{"formula": "Nb2MoNi", "sg": "P4/mmm", "case": "(110) surface, 4.5 Å film", "xc": "HISS", "computed band gap [eV]": 0.0}
{"formula": "monoclinic Sr6S5Se", "sg": "#12", "xc": "v2-sregTM", "computed band gap [eV]": 2.5}
{"formula": "orthorhombic Cd2OSe", "sg": "#62", "case": "(100) slab, 15.0 Å film", "xc": "HSE03", "computed band gap [eV]": 0.6}
{"formula": "SrNi4In2", "sg": "I4/mcm", "case": "(101) surface, 13.8 Å film", "xc": "HSE06", "computed band gap [eV]": 0.0}